Task: estimate the ωB97X-D3(BJ) result for gaseous TiF2(NMe2)⁻ (triplet, anion of: (dimethylamido)difluorotitanium) (remark: a ground state's spin is unsure).
Answer: Ti–F interatomic distance (central atom to ligand) 1.890 Å, d(Ti–N) 2.019 Å, angle subtended at Ti by two F atoms 130 ° and F–Ti–N valence angle 115 °

Q: What does transition-state theory on rev-vdW-DF2//r2SCAN+rVV10 give for the reaction Mo(cht)(CO)3 → Mo(cht)(CO)2* + CO (Mo(cht)(CO)3 = tricarbonyl(cycloheptatriene)molybdenum) on methylated amorphous SiO2 (a model of SiOCH), with 2.8 Si-CH3 and 1.4 OH per nm² (1.45 nm² cell, gas at 10 Pa) (remark: this method missed its lab check on sticking probabilities; one patch of a glass that a learned potential made; the slab may have a lower form; with estimated vibrations)?
A: The log10 of the net rate per site in s⁻¹ at 150 °C, ignoring competing reactions is -14.5, the log10 of the net rate per site in s⁻¹ at 250 °C, ignoring competing reactions is -12.0, the log10 of the net rate per site in s⁻¹ at 350 °C, ignoring competing reactions is -10.3 and the log10 of the net rate per site in s⁻¹ at 450 °C, ignoring competing reactions is -9.0.

Q: What does rev-vdW-DF2 give for the band of the antisymmetric Ge-H stretch of GeH3 bonded to Si (one mode per cell) at the reacting site after the step GeH4(g) → GeH3* + H* (at the two atoms of one dimer (bare Si and bare Si)) on clean Si0.5Ge0.5(001)-2×1 (2.5 nm² surface cell) (remark: the product may have lower forms)?
A: The harmonic vibrational wavenumber ν̃ is 2064 cm^-1.

Task: estimate the optB88-vdW//rev-vdW-DF2 result for SiH₄ on Ni-terminated δ-Ni₂Si(100), indexed with b < a < c (remark: the same calculation in rev-vdW-DF2 missed its lab check).
Answer: energy of adsorption (negative = exothermic) -1.55 eV